Computed values

GGA-PBE run on Hf4Zr3Mn (Pmm2), [001], [010] shear strain component = +3.38% finished: calculated energy gap = 0.0 eV
rev-vdW-DF2 run on ReSSe (R3m) finished: volume per atom = 19 Å3/atom
r²SCAN run on lithium zinc thiophosphate (I-4), under 0.5 GPa pressure finished: softest optical mode frequency at q = 0 (negative if unstable) = 87.08 1/cm, average high-frequency dielectric constant = 4.572, directionally averaged long-wavelength refractive index = 2.138, double refraction (ne − no) = 0.014
GGA-PBEsol run on aluminum nitride, +0.5% (10-10) biaxial strain finished: directionally averaged hole effective mass (harmonic mean) = 0.646 m_e
HSE06@PBE run on 4H-silicon carbide, -3% (0001) biaxial strain finished: calculated direct gap Eg,dir = 4.272 eV [measured: unstrained SiC (3C, F-43m): smallest direct gap 5.8 eV (X5v-X1c critical point transition, assigned with band calculation, reflectivity)]
r²SCAN run on Sr2ZrTiO6 (P4mm) finished: calculated direct gap Eg,dir = 2.790 eV
optB88-vdW run on HfZrTi2Se8 (P2/m) finished: formation enthalpy = -1.3 eV per atom
GGA-PBE run on antimony telluride, nanosheet (remark: without LO-TO splitting) finished: highest optical phonon frequency at Γ = 169 1/cm
PET-OMat-S (machine-learned potential) run on Mg2TlGa (F-43m) finished: softest optical mode frequency at q = 0 (negative if unstable) = 80.80 1/cm
HSE06@PBE run on SnSSe, nanosheet, isotropic in-plane strain of -1% (remark: doubtful) finished: VBM depth below vacuum = 6.6 eV
GGA-PBE run on Mg6HgSn (P4/mmm) finished: average DOS within approximately ±0.2 eV of the Fermi level = 0.421 states/eV per atom
PW91 run on ordered Sn0.5Ge0.5S (Cm) finished: formation enthalpy = -0.3 eV per atom
CHGNet 0.3.0 (machine-learned potential) run on ThPt2Si2 (P4/nmm), -2% (001) biaxial strain (remark: without LO-TO splitting) finished: highest optical phonon frequency at Γ = 289 1/cm
SCAN run on CrFeZnTl (P4mm) (remark: not the ground state) finished: total density of states (TDOS) at EF = 0.682 states/eV per atom, average vF = 3.212 10⁵ m/s, degree of spin polarisation around EF = -9.97 %, maximum spin magnetic moment on a single atom = 3.303 Bohr magnetons
r²SCAN run on Mo2Ru2CP3 (P3m1), +2.25% (0001) biaxial strain finished: volume per atom = 14 Å3/atom
GGA-PBEsol run on Pb2HfTaO6 (P4/mmm), -0.5% biaxial strain in the (001) plane finished: lattice parameter a = 4.059 Å, c = 8.168 Å, mass per unit volume = 10.73 g/cm3, mean nearest-neighbour (NN) spacing = 2.184 Å, shortest bond length from O to its first coordination sphere = 1.994 Å, longest O bond length in the first coordination shell = 2.091 Å